Calculated properties

[HSE12] Cs2ThI6, (111) film, about 14 Å thick (on the ordered crystal's own axes): electron affinity χ = 2.39 eV
[HISS] actinium thallium iodide (AcTlI), Tl_I^× center in a sheet, 24-atom cell: electron affinity χ = 3.58 eV
[HISS] trigonal FeINaO6(11-20) slab (#149), 5.0 Å film: electron affinity χ = 5.01 eV
[r2SCAN] orthorhombic Ag2GeTe3(1 1 0) slab (#36), 19.8 Å film: electron affinity χ = 4.60 eV
[r2SCAN+D3(BJ)-ATM] trigonal SSe2Sr3(11-20) slab (#164), 10.8 Å film: electron affinity χ = 1.97 eV
[WC] MgHgS2 (Cm), (010) surface, 3.8 Å film: electron affinity χ = 3.33 eV
[r2SCAN+D3(BJ)] SiTe2 (P21/c), sheet, 1 layer: electron affinity χ = 3.63 eV
[HSE06+D3(BJ)] orthorhombic ordered InSe0.5S0.5 (#44), freestanding sheet, 2 layers: electron affinity χ = 4.32 eV
[TPSS] monoclinic calcium niobium nitride (Ca2NbN3) (#15), (1 1 0) face, 10.8 Å film: electron affinity χ = 1.10 eV
[HSEsol] InAl3AsSb3 (Cm), (010) surface, 8.7 Å film: electron affinity χ = 3.95 eV
[r2SCAN] trigonal sodium silver thallium selenide (NaAg2TlSe2) (#164), (11-20) face, 4.5 Å film: electron affinity χ = 2.90 eV
[LDA] In3GaP4 (I-42m), (100) surface, 8.7 Å film: electron affinity χ = 4.46 eV
[HISS] monoclinic Cd3S3SeZn(0 1 0) slab (#8), 8.1 Å film: electron affinity χ = 3.70 eV
[HSE06] cubic HfSeTe(0 0 1) slab (#216), 10.9 Å film: electron affinity χ = 4.97 eV
[HISS] orthorhombic Br2CaClIn(1 1 0) slab (#63), 12.2 Å film: electron affinity χ = 2.69 eV
[TASK] strontium aluminum telluride (SrAl2Te4), (100) thin film, about 12 Å thick (on the ordered crystal's own axes): electron affinity χ = 2.72 eV
[TASK] In2Te3 (R-3c), (0001) surface, 10.0 Å film: electron affinity χ = 5.01 eV
[PBEsol] B4P2AsSb (R3m), (11-20) surface, 8.4 Å film: electron affinity χ = 4.88 eV
[TASK] orthorhombic HfO8Si2Ti(0 1 0) slab (#71), 9.4 Å film: electron affinity χ = 5.93 eV
[r2SCAN] Na4BaAs2 (R-3m), (10-11) surface, 12.8 Å film: electron affinity χ = 1.75 eV
[sX-LDA] hexagonal AlAsCaO(11-20) slab (#186), 9.7 Å film: electron affinity χ = 2.63 eV
[HSE06] MgGeN2 (P21/c), (001) surface, 8.3 Å film: electron affinity χ = 3.35 eV
[HSE06] monoclinic CdCu2GeS3Te(0 1 0) slab (#8), 11.9 Å film: electron affinity χ = 4.17 eV
[optB88-vdW] tetragonal intermetallic Ti2Pd2GaBi(1 1 0) slab (#122), 4.3 Å film: electron affinity χ = 4.16 eV
[r2SCAN] rhombohedral Cd2S3Se2Zn3(11-20) slab (#160), 6.0 Å film: electron affinity χ = 3.77 eV
[TASK] cubic intermetallic LiScAuAl(1 1 0) slab (#216), 4.5 Å film: electron affinity χ = 2.82 eV
[r2SCAN+D3(BJ)] rhombohedral potassium titanium sulfide (KTiS2) (#160), (11-20) face, 7.1 Å film: electron affinity χ = 1.90 eV
[r2SCAN] MgAc2O4 (I4/mmm), (100) surface, 7.9 Å film: electron affinity χ = 1.25 eV
[HSEsol] monoclinic bismuth triselenide(1 0 0) slab (#11), 21.7 Å film: electron affinity χ = 4.57 eV
[r2SCAN] YAsO (Imm2), (100) surface, 3.9 Å film: electron affinity χ = 3.53 eV
[r2SCAN+D3(BJ)] monoclinic tantalum tungsten rhenium sulfide (TaWReS6) (#8), freestanding sheet, 2 layers (remark: doubtful): electron affinity χ = 4.52 eV
[r2SCAN] orthorhombic silver cobalt fluoride (AgCoF4) (#65), (0 1 0) face, 10.9 Å film (remark: not the ground state): electron affinity χ = 6.76 eV